Computed values

compound  symmetry  case  method  heat of formation [eV/atom]  experiment
Al1 Ge1 Te1  R-3m  -  optB86b-vdW  -0.28  -
NdTiGe  P4/nmm  -  r²SCAN  -0.75  -
Ba1 F1 Mg1 P1  P4/nmm  -  r²SCAN  -2.31  -
tetragonal BaO2  I4/mmm  -  r²SCAN  -2.09  formation enthalpy = -629.7 kJ/mol (298 K)
ordered Ba0.2Sr0.8O  R-3m  -  r²SCAN+U  -2.99  -
U3O8(OH)2  P-1  -  r²SCAN  -2.80  -
Cu2 K1 S4 Ta1  Ama2  -  r²SCANh  -1.04  -
Sc2Te3  Immm  -  r²SCAN+rVV10  -1.41  -
Cl2 Co4 Mg1 O12 Te4  C2/c  -  r²SCAN+U+rVV10  -1.38  -
S3 Sb1 Sc4  Cmmm  -  r²SCAN  -1.80  -
D019 Mg3Al  -  -  r²SCAN  0.01  -
ScTiP  P4/nmm  no spin  r²SCAN  -1.24  -
Mg7Al22O40  Cm  -  r²SCAN  -3.24  -
Cs2 Mn3 S4  Ibam  -  r²SCAN  -1.33  -
Na4AgCl5  Immm  -  r²SCAN+rVV10  -1.85  -
TaCo2B  P21/c  -  r²SCAN  -0.43  -